First-principles data

PrNi₄Cd in F4̄3m, no. 216 was studied in r2SCAN meta-GGA, where its bulk modulus B_0 equals 133 GPa. Within r2SCAN meta-GGA, Ti₂TaMn₃ in P4/mmm, no. 123 is found to have a bulk modulus B_0 of 138 GPa. Within r2SCAN meta-GGA, Hf6RuSb2 in P-62m is found to have a bulk modulus B_0 of 133 GPa. Within r2SCAN meta-GGA, Tb3Au3Ga8 in Immm is found to have a bulk modulus B_0 of 98 GPa.